DFT results

Compound & Symmetry & Case & Method & Remark & Result \\
\hline
hydrogenated amorphous silicon carbide (a-SiC:H, 42 at.% H, Si$_{40}$C$_{44}$H$_{60}$ cell) & - & reaction Si-C + NH3 → Si-NH2 + H-C of one molecule with one Si-C bond, at one 1.92 Å Si–C bond selected for a low transition-state energy, attacked Si coordinated by 1 H and 3 C, leaving C by 4 Si at 82°, 110° and 130° to that bond & r²SCAN+rVV10 & the glass is a bond-switching model; the molecule falls apart with no barrier & change in zero-point energy on reaction (from the free molecule and the empty glass) 0.08 eV \\
amorphous 4:2:3 indium-gallium-zinc oxide & - & O atom (bonded to 1 Ga and 3 Zn at 1.89 to 2.03 Å), defect-free, melt-quenched sample 2 & HSE06 on r²SCAN geometries & such values missed their lab check; a learned potential made the glass & C_Q (e²qQ/h) of ¹⁷O -1.87 MHz \\
Si(111) with a monolayer of F in on-top sites (one per top-layer Si) & - & recoil ejection of SiF from the surface, T = 0 K, supercell area 1.15 nm², one trajectory following a 7.628 eV outward normal recoil of the whole SiF species, with its Si atom 1.61 Å deeper than the topmost atom and 3 Si–Si bonds to the surface & r²SCAN molecular dynamics & - & increase in potential energy at t = 114.57 fs 6.30 eV \\
Al atom dissolved interstitially in amorphous Ta$_{50}$C$_{25}$N$_{25}$ & - & relaxed from the largest voids, site-averaged & PBEsol on r²SCAN geometries & the same calculation in r2SCAN missed its lab check; a learned potential made the glass; the glass settled further at some sites; single hops understate the barrier to diffusion & lowest single-hop migration barrier 1.92 eV; E$_{sol}$ at the saddle point of the easiest hop, referenced to bulk Al 1.85 eV \\
amorphous-phase In$_{2}$O$_{3}$ & - & O atom (bonded to 3 In; 3.24 Å from the defect) at an O vacancy (charge +2; the missing O was bonded to 4 In; nearest metals In at 2.2 Å, In at 2.5 Å, In at 2.9 Å, In at 3.0 Å and In at 3.6 Å) & DFT-r2SCAN & such values missed their lab check; a learned potential made the glass & C_Q (e²qQ/h) of ¹⁷O 5.94 MHz; EFG asymmetry parameter η 0.48 \\
gas-phase reaction Mo(NMe2)6 + H2O → Mo(NMe2)5(OH) + HNMe2 & - & - & transition-state theory on r²SCAN-D4//PBE0-D3(BJ) & not checked against measurements; the barrier from the reactants' complex may be much higher & lg(k′/s⁻¹) at 200 °C and 100 Pa coreactant partial pressure, pseudo-first-order -17.0; lg(k′/s⁻¹) at 300 °C and 100 Pa coreactant partial pressure, pseudo-first-order -13.7; lg(k′/s⁻¹) at 400 °C and 100 Pa coreactant partial pressure, pseudo-first-order -11.3 \\
3C-silicon carbide & F-43m & Gd dopant on a Si site, charge state -1 & PBEsol (partly with r²SCAN force constants) + T-matrix & not checked against measurements; the defect's scattering is probably a little low; a weak resonance can come from the cell's size; from a small supercell, whose images affect the defect strongly & ν$_{res}$ for phonon scattering 3.1 THz \\
bilayer of PtSSe (S-Pt-Se from the bottom) on H-MoTe2 midway between AbA BaC and AbA CbA stacking & - & stacking sequence read from the bottom up, capital letters denote anions, lattice-matched by strain & rev-vdW-DF2 & not checked against measurements; sensitive to the choice of valence shells & ΔE relative to AbA BaC stacking 23.46 meV per unit cell; interlayer spacing d (between the facing atomic planes) 3.206 Å \\